DFT results

| Compound | Space group | System | Theory | Result |
|---|---|---|---|---|
| Y2Ni2Sn(101) | Immm | terminated by half a plane of Y, with Sn beneath and, on the other side, terminated by half a plane of Y, with 2 Ni beneath | r2SCAN | mean surface energy 1.43 J/m²; mean tensile surface stress averaged over directions 1.1 N/m |
| As5Te7I(20-1) | Cm | Te-terminated, with Te and As beneath | r²SCAN+rVV10 | mean surface energy 0.20 J/m²; mean tensile surface stress averaged over directions 0.1 N/m |
| Zr2Co12P7 | P-6 | (11-20) surface, ending in CoP over P and, on the other side, ending in Co over Zr2P, Co, CoP and CoP | r2SCAN | mean surface energy 2.42 J/m²; mean tensile surface stress averaged over directions 1.2 N/m |
| ordered HgSe0.25S0.75(100) | Pmn21 | Hg2SeS-terminated, with Hg2S2 beneath and, on the other side, Hg2S2-terminated, with Hg2SeS beneath | r²SCAN+rVV10 | mean surface energy 0.28 J/m²; mean tensile surface stress averaged over directions 0.1 N/m |
| Sr2MnZrO6(311) | Fm-3m | terminated by SrO2 (out of SrO3), with Zr beneath and, on the other side, terminated by O (out of SrO3), with Mn, SrO3 and Zr beneath | r²SCAN+U | mean surface energy 1.56 J/m²; filled surface states above valence top 0.59 eV; mean tensile surface stress averaged over directions 0.8 N/m |
| Sc3Si5(031) | Fdd2 | Si-terminated, with 2 Si beneath and, on the other side, terminated by 2 Si, with 3 Sc beneath | r2SCAN | mean surface energy 1.14 J/m²; mean tensile surface stress averaged over directions 1.1 N/m |
| Cs3NaPt2(CN)8·3H2O(11-1) | C2/c | H-terminated, with N2H beneath and, on the other side, N-terminated, with N and C beneath | r²SCAN+rVV10 | mean surface energy 0.22 J/m²; mean tensile surface stress averaged over directions 0.0 N/m |
| Cu7Al(100) | Fm-3m | terminated by 4 Cu, with Cu3Al beneath and, on the other side, Cu3Al-terminated, with 4 Cu beneath | r2SCAN | mean surface energy 1.73 J/m²; mean tensile surface stress averaged over directions 1.6 N/m |
| Ag2AsPSe4(1-10) | P1 | Se-terminated, with As, Se and Ag beneath and, on the other side, Se-terminated, with P, Se and Ag beneath | r²SCAN+rVV10 | mean surface energy 0.39 J/m²; filled surface states above valence top 0.47 eV; mean tensile surface stress averaged over directions 0.3 N/m |
| CuZnCr4Se8 | F-43m | (110) surface, ending in CuZnCr2Se4 over 2 Se and, on the other side, ending in 2 Se over 2 Cr | r2SCAN | mean surface energy 0.80 J/m²; mean tensile surface stress averaged over directions 0.4 N/m |
| Ba5Al5Si | P-6m2 | (10-11) surface, ending in Ba (out of BaAl) over half a plane of Ba and Al3Si and, on the other side, ending in half a plane of Ba over Al (out of BaAl) and Al | r2SCAN | mean surface energy 0.64 J/m²; mean tensile surface stress averaged over directions 0.8 N/m |
| RbMgCl3(10-11) | P63/mmc | terminated by Rb (out of RbCl), with RbCl3, RbCl and Mg beneath and, on the other side, terminated by Cl (out of RbCl), with Mg, 2 Cl, Mg, RbCl3, Mg, 2 Cl, Mg, RbCl and RbCl3 beneath | r²SCAN+rVV10 | mean surface energy 0.38 J/m²; filled surface states above valence top 0.56 eV; empty surface states below conduction bottom 0.39 eV; mean tensile surface stress averaged over directions 0.1 N/m |
| La4Sb3(100) | I-43d | Sb-terminated, with 2 La beneath and, on the other side, terminated by 2 La, with 2 Sb beneath | r²SCAN+rVV10 | mean surface energy 1.03 J/m²; mean tensile surface stress averaged over directions 0.3 N/m |
| YZrAs2(10-11) | R-3m | Y-terminated, with As beneath and, on the other side, As-terminated, with Zr beneath | r2SCAN | mean surface energy 1.50 J/m²; mean tensile surface stress averaged over directions 0.8 N/m |
| Hf4CoP(001) | P4/mcc | terminated by 4 Hf, with CoP beneath and, on the other side, CoP-terminated, with 4 Hf beneath | r2SCAN | mean surface energy 2.03 J/m²; mean tensile surface stress averaged over directions 1.0 N/m |
| ordered CuTe0.5S1.5(021) | Cc | S-terminated, with Cu and S beneath and, on the other side, Cu-terminated, with S beneath | r2SCAN | mean surface energy 0.21 J/m²; mean tensile surface stress averaged over directions 0.4 N/m |